Calculated properties

aqueous-phase hydrolytic Si–Cl bond scission facilitated by H3PO4 in the Si(SiH3)3–Cl cluster representing a halogen-etched Si surface, 3 further explicit waters, etchant at 1 mol/L, associative path
functional: r2SCAN-D4/SMD//B3LYP-D4
remark: this method missed its lab check
free energy of activation ΔG_act (25 °C, max. rise from reactants or any prior minimum): 44.7 kJ mol⁻¹
log10 of the Eyring rate constant per bond (s⁻¹) at 25 °C and 1 M etchant: 5.0